DFT results

| compound | symmetry | system | functional | remark | result |
|---|---|---|---|---|---|
| Ti₂CrAg | P4/mmm, tetragonal | in the Zr₂CrAg lattice | GGA-PBEsol | doubtful | mean Fermi velocity 2.588 10⁵ m/s |
| Mn₂PtIn | F-43m, cubic | in the Mn₂CoIn lattice | GGA-PBEsol | - | mean Fermi velocity 2.882 10⁵ m/s; spin polarisation near the Fermi level -21.52 %; largest spin moment on one atom 3.178 μB |